Calculated properties

Zr2SnB (R-3m)
functional: HISS
calculated bandgap energy: 0.00 eV